First-principles data

Compound  Symmetry  System  Functional  Remark  Result
Mo2Se3Te  P3m1  -1.5% uniaxial strain along [11-20], other dimensions held  MACE-MPA-0+D3(BJ) (machine-learned potential)  -  E_strain 2.266 meV atom⁻¹; axial stress under uniaxial loading (tensile positive) -2.337 GPa
ordered Hf0.75Zr0.25O2  P-42m  +1% uniaxial strain along [001]  PET-MAD-S 1.6 (machine-learned potential)  -  E_strain 1.064 meV atom⁻¹; axial stress under uniaxial loading (tensile positive) 2.952 GPa
ordered GaP0.875As0.125  F-43m  +0.75% biaxial strain in the (111) plane  PBE  -  E_strain 0.992 meV atom⁻¹
zinc-blende SiGe  F-43m  +0.8% biaxial strain in the (001) plane  optB88-vdW  -  E_strain 1.236 meV atom⁻¹; average in-plane normal stress (+ tensile, − compressive) 1.103 GPa
In3GaSe4  -  sheet, +4.8% uniaxial strain in its plane, at right angles to a shortest lattice vector, other dimensions held  PET-OMat-S (machine-learned potential)  -  E_strain 12.26 meV atom⁻¹; uniaxial stress as force per unit width (positive for tension) 2.257 N/m
rutile germanium dioxide  -  +2.4% biaxial strain in the (001) plane, other dimensions held  PBEsol  -  E_strain 13.22 meV atom⁻¹; average in-plane normal stress (+ tensile, − compressive) 9.222 GPa
InSbSeTe2  R3m  -0.75% uniaxial strain along [1-100]  PET-OMat-S+D3(BJ) (machine-learned potential)  -  E_strain 0.235 meV atom⁻¹; axial stress under uniaxial loading (tensile positive) -0.341 GPa
Ti5C2N3  R-3m  -3% biaxial strain in the (0001) plane, other dimensions held  GFN1-xTB (tight binding)  -  E_strain 30.79 meV atom⁻¹; average in-plane normal stress (+ tensile, − compressive) -19.65 GPa
Fe7PtPd6  P4/mmm  +0.75% biaxial strain in the (001) plane  EAM (force field)  -  E_strain 0.554 meV atom⁻¹; average in-plane normal stress (+ tensile, − compressive) 0.862 GPa
BiAlO3  R3m  -1.5% biaxial strain in the (0001) plane  PET-OMat-S (machine-learned potential)  -  E_strain 5.831 meV atom⁻¹; average in-plane normal stress (+ tensile, − compressive) -5.586 GPa
lithium niobate (LiNbO3)  P21/c  -3% uniaxial strain along [010]  PBEsol  -  E_strain 3.542 meV atom⁻¹; axial stress under uniaxial loading (tensile positive) -2.944 GPa
mercury (Hg)  P6/mmm  +0.8% uniaxial strain along [0001]  PBE  -  E_strain 0.114 meV atom⁻¹; axial stress under uniaxial loading (tensile positive) 0.163 GPa
ordered PtNiSi0.5Ge1.5  Pm  +1.12% shear strain between [001] and [010]  MACE-MPA-0 (machine-learned potential)  -  E_strain 0.263 meV atom⁻¹; shear stress component 0.502 GPa
cubic zirconium oxysulfide  -  +1.5% biaxial strain in the (001) plane  PET-OMAD-S (machine-learned potential)  -  E_strain 4.276 meV atom⁻¹; average in-plane normal stress (+ tensile, − compressive) 3.012 GPa
hausmannite (manganese(II,III) oxide)  -  -2.25% uniaxial strain along [001]  MACE-MPA-0 (machine-learned potential)  not the ground state  E_strain 1.351 meV atom⁻¹; axial stress under uniaxial loading (tensile positive) -1.575 GPa
SnGe  Pmma  +0.8% uniaxial strain along [100]  GFN1-xTB (tight binding)  -  E_strain 0.384 meV atom⁻¹; axial stress under uniaxial loading (tensile positive) 0.301 GPa
ordered Sn0.125Si0.875  P3m1  -1% biaxial strain in the (0001) plane  PET-MAD-S 1.6 (machine-learned potential)  -  E_strain 2.464 meV atom⁻¹; average in-plane normal stress (+ tensile, − compressive) -1.829 GPa
LiIrGa2  Fm-3m  +1.5% biaxial strain in the (001) plane  SevenNet-0 (machine-learned potential)  -  E_strain -0.316 meV atom⁻¹; average in-plane normal stress (+ tensile, − compressive) -0.323 GPa
KAlTe2  I4/mcm  -2% biaxial strain in the (001) plane  MACE-MPA-0 (machine-learned potential)  -  E_strain 2.936 meV atom⁻¹; average in-plane normal stress (+ tensile, − compressive) -0.731 GPa
ScInGaN3  Imm2  +2.4% biaxial strain in the (001) plane, other dimensions held  optB88-vdW  -  E_strain 14.20 meV atom⁻¹; average in-plane normal stress (+ tensile, − compressive) 6.318 GPa
IrMoO5  Amm2  -0.8% biaxial strain in the (001) plane  PET-OMat-S (machine-learned potential)  -  E_strain 2.735 meV atom⁻¹; average in-plane normal stress (+ tensile, − compressive) -4.180 GPa
Rb4TiPtBr12  P-3m1  +0.8% biaxial strain in the (0001) plane  CHGNet 0.3.0+D3(BJ) (machine-learned potential)  -  E_strain 0.375 meV atom⁻¹; average in-plane normal stress (+ tensile, − compressive) 0.231 GPa
ordered Zr1.5Ti0.5N  Pm  +1.2% biaxial strain in the (010) plane  PET-MAD-S 1.6 (machine-learned potential)  -  E_strain 4.353 meV atom⁻¹; average in-plane normal stress (+ tensile, − compressive) 3.776 GPa
Fe3Pt2Ni3  P4mm  -4.5% uniaxial strain along [110]  MACE-MPA-0 (machine-learned potential)  -  E_strain 24.42 meV atom⁻¹; axial stress under uniaxial loading (tensile positive) -14.82 GPa
Mg3Cd5  P3m1  +3% uniaxial strain along [1-100], other dimensions held  PBEsol  doubtful  E_strain 3.316 meV atom⁻¹
Hf5Al2C3  R-3m  -3.6% biaxial strain in the (0001) plane, other dimensions held  PBE  -  E_strain 55.01 meV atom⁻¹; average in-plane normal stress (+ tensile, − compressive) -16.55 GPa
ordered CdS0.5Se0.5  P-6m2  +2.4% biaxial strain in the (0001) plane, other dimensions held  SevenNet-0 (machine-learned potential)  -  E_strain 10.23 meV atom⁻¹; average in-plane normal stress (+ tensile, − compressive) 2.857 GPa
Ti3Co2Ni2Si5  Pmm2  +3% biaxial strain in the (001) plane, other dimensions held  MACE-MPA-0 (machine-learned potential)  -  E_strain 23.92 meV atom⁻¹; average in-plane normal stress (+ tensile, − compressive) 8.585 GPa
YNbO4  P21/c  -1.2% uniaxial strain along [001]  PBE  -  E_strain 0.935 meV atom⁻¹; axial stress under uniaxial loading (tensile positive) -1.721 GPa
ordered W0.5Mo0.5SSe  P-6m2  -1.5% biaxial strain in the (0001) plane  GFN1-xTB (tight binding)  -  E_strain 5.135 meV atom⁻¹; average in-plane normal stress (+ tensile, − compressive) -3.094 GPa
ordered HgS0.5Se0.5  P-4m2  -0.5% biaxial strain in the (001) plane  Stillinger-Weber (force field)  -  E_strain 0.287 meV atom⁻¹; average in-plane normal stress (+ tensile, − compressive) -0.349 GPa
ordered AlP0.5As0.5  R3m  +1.5% biaxial strain in the (0001) plane  LDA  -  E_strain 5.223 meV atom⁻¹; average in-plane normal stress (+ tensile, − compressive) 2.585 GPa